First-principles data

Sr2SnGe3 (Pnma) by r²SCAN -> formation energy -0.5 eV per atom
PdAg6Au5 (C2/m) by r²SCAN -> formation energy -0.1 eV per atom
Cr2O3F (Imma) by r2SCAN+U -> formation energy -2.3 eV per atom
Ti6Pt5Zn (C2/m) by r²SCAN -> formation energy -0.9 eV per atom
LiCeMg2Ge2 (P-3m1) by r²SCAN -> formation energy -0.6 eV per atom
InPaSe3 (Cmcm) by r2SCAN+rVV10 -> formation energy -1.1 eV per atom
C6H3N2SBr (P-1) by r2SCAN+rVV10 -> formation energy 0.1 eV per atom
rocksalt GdN by r²SCAN -> formation energy -1.8 eV per atom [lab value: formation enthalpy = -331 kJ/mol (rock salt)]
Y3Ni2Ga2 (Pbcm) by r²SCAN -> formation energy -0.6 eV per atom
C8H4Cu2IN5 (C2/c) by r2SCAN+rVV10 -> formation energy 0.1 eV per atom
Cu3Zn3Te2O12 (I2_13) by r2SCAN+U -> formation energy -1.2 eV per atom
CsScSn2Cl8 (P-3) by r2SCAN+rVV10 -> formation energy -1.8 eV per atom